Simulation summary

* Ta4C3N (Fmm2): PBEsol density of states within about 0.4 eV of the Fermi level 0.633 states/eV per atom, energy of mixing from TaC and TaN in the P-6m2 structure -20.45 meV/atom
* trigonal ordered W0.5Mo0.5N (P3m1), titanium replacing molybdenum, 1-in-9 replacement: PBEsol density of states within about 0.4 eV of the Fermi level 0.654 states/eV per atom
* cubic ZrNbFe4 (F-43m), neutral antisite zirconium on the iron sublattice, 24-atom simulation cell: PBE density of states within about 0.4 eV of the Fermi level 1.168 states/eV per atom, spin polarisation near the Fermi level -9.42 %, largest spin moment on one atom 1.611 μB
* monoclinic Hf5C3N2 (C2/m): r2SCAN density of states within about 0.4 eV of the Fermi level 0.215 states/eV per atom
* hexagonal MgRh6As4 (P-6m2), platinum replacing rhodium (4-fold site), 1-in-18 replacement: PBE density of states within about 0.4 eV of the Fermi level 0.460 states/eV per atom
* tetragonal ScTaFeCo (P4mm), neutral antisite cobalt on the tantalum sublattice, 32-atom simulation cell: PBE density of states within about 0.4 eV of the Fermi level 0.711 states/eV per atom, spin polarisation near the Fermi level 15.23 %, net spin moment of the cell 8.942 μB, largest spin moment on one atom 1.658 μB
* hexagonal Zr3O (P6322): PBE density of states within about 0.4 eV of the Fermi level 0.685 states/eV per atom
* monoclinic Ti3PtSi4 (Pm), aluminum replacing silicon (site 2 of 4), with 6.25% aluminum: r2SCAN density of states within about 0.4 eV of the Fermi level 0.536 states/eV per atom
* rhombohedral BeGeAs2 (R3m), tellurium replacing arsenic (next to 1 Be and 3 Ge), 1-in-14 replacement: PBE density of states within about 0.4 eV of the Fermi level 0.120 states/eV per atom
* tetragonal TiTaAl6 (P4/mmm), silicon replacing aluminum (next to 8 Al, 2 Ta and 2 Ti), 1-in-24 replacement: r2SCAN density of states within about 0.4 eV of the Fermi level 0.261 states/eV per atom
* rhombohedral elemental antimony (R-3m), silicon at a substitutional site, 1-in-32 replacement: PBEsol density of states within about 0.4 eV of the Fermi level 0.278 states/eV per atom
* monoclinic In3Al2GaAs3Sb3 (Cm), germanium replacing indium (site 2 of 2), with 11.1% germanium: SCAN density of states within about 0.4 eV of the Fermi level 0.114 states/eV per atom
* PtCuS2 (P4/mmm): PBEsol (remark: doubtful) density of states within about 0.4 eV of the Fermi level 0.528 states/eV per atom
* monoclinic Mo2RuN3 (Cc), neutral molybdenum vacancy (site 2 of 2), 36-atom simulation cell: PBEsol density of states within about 0.4 eV of the Fermi level 0.537 states/eV per atom
* monoclinic ordered PtS0.5Se1.5 (Pm), antimony replacing platinum (next to 2 S and 4 Se), 1-in-8 replacement: PBE density of states within about 0.4 eV of the Fermi level 0.254 states/eV per atom
* GaBPAs (R3m), Ge substituting for As, 1 in 7: r2SCAN density of states within about 0.4 eV of the Fermi level 0.108 states/eV per atom